Computed values

crystal  space group  case  theory  volume [Å³/atom]
ordered MgFeZr0.5Ti0.5P3O12  R3  -  r2SCAN+U  12
Zr3SiO  Cmcm  -  DFT-r2SCAN  16
cadmium gallium tin arsenide (CdGa2SnAs4)  I-42m  -  DFT-PBEsol  25
strontium samarium iron selenide (SrSm2FeSe5)  I4/mcm  -  DFT-r2SCAN  25
SmCuPb intermetallic  P63mc  -  DFT-r2SCAN  23
Sb3AsTe6  Cm  -  r2SCAN+D4  32
TiSn7O16  Immm  no spin  r2SCANh  12
rubidium bismuth telluride (RbBiTe2)  R-3m  -  DFT-r2SCAN  39